Simulation summary

* bare Cu(111) surface, HfCl4 adsorbed on a full inhibitor layer of pinacolborane (bound by HBpin → BC6H12O2* + ½ H2; 2.7 per nm²), A = 1.48 nm², P = 10 Pa: transition-state theory on rev-vdW-DF2//r²SCAN+rVV10 (remark: not checked against measurements; with estimated vibrations) log10 θ_eq of the intact molecule at 250 °C, neglecting reactions -10.6
* amorphous SiO2 with 4.1×10¹⁴ OH/cm², HfCl4 adsorbed on a full inhibitor layer of (tert-butyl)(dimethylamino)dimethylsilane (bound by SiMe2(tBu)(NMe2) + H* → SiC6H15* + C2H7N; 2.1 per nm²), less one molecule per cell,, A = 1.45 nm², P = 10 Pa: transition-state theory on rev-vdW-DF2//r²SCAN+rVV10 (remark: not checked against measurements; one patch of a glass that a learned potential made; the slab has a lower form; with estimated vibrations) log10 θ_eq of the intact molecule at 250 °C, neglecting reactions -5.8
* bare Ru(0001) surface, bis(ethylcyclopentadienyl)ruthenium adsorbed on a full inhibitor layer of (3-aminopropyl)triethoxysilane (bound by APTES → SiC9H22NO3* + ½ H2; 1.3 per nm²), less one molecule per cell,, A = 1.57 nm², P = 10 Pa: transition-state theory on rev-vdW-DF2//r²SCAN+rVV10 (remark: not checked against measurements; with estimated vibrations) log10 θ_eq of the intact molecule at 250 °C, neglecting reactions 0.0
* amorphous HfO2 with 6.7 OH per nm², trimethylindium adsorbed on a full inhibitor layer of (dimethylamino)trimethylsilane (bound by SiMe3(NMe2) + H* → SiC3H9* + C2H7N; 2.5 per nm²), 1.19 nm² cell, gas at 10 Pa: transition-state theory on ωB97M-V//r²SCAN+rVV10 (remark: not checked against measurements; one patch of a glass that a learned potential made; with estimated vibrations) log10 θ_eq of the intact molecule at 250 °C, neglecting reactions -8.3
* bare W(110), MoCl5 adsorbed on a full inhibitor layer of 1-octanethiol (bound by OctSH → C8H17S* + ½ H2; 6.1 per nm²), less one molecule per cell,, 1.48 nm² cell, gas at 10 Pa: transition-state theory on rev-vdW-DF2//r²SCAN+rVV10 (remark: not checked against measurements; it binds more strongly between the inhibitors; the adsorbed precursor is ionized, so this holds only at about one per cell; with estimated vibrations) log10 θ_eq of the intact molecule at 400 °C, neglecting reactions -6.5
* pristine TiN(100), MoCl5 adsorbed on a full inhibitor layer of isopropanol (bound by iPrOH → C3H7O* + ½ H2; 5.0 per nm²), A = 1.78 nm², P = 10 Pa: transition-state theory on optB88-vdW//r²SCAN+rVV10 (remark: not checked against measurements; each molecule is taken to wait as the bound ion; the adsorbed precursor is ionized, so this holds only at about one per cell; with estimated vibrations) log10 θ_eq of the intact molecule at 400 °C, neglecting reactions 0.0
* amorphous MoO3 with 4.1 OH per nm² (a model of molybdenum's native oxide), H2O adsorbed on a full inhibitor layer of acetic acid (bound by AcOH + OH* → C2H3O2* + H2O; 4.1 per nm²), 1.46 nm² cell, gas at 10 Pa: transition-state theory on r²SCAN+rVV10 (remark: this method missed its lab check on layers' densities and losses; one patch of a glass that a learned potential made) log10 θ_eq of the intact molecule at 250 °C, neglecting reactions -7.0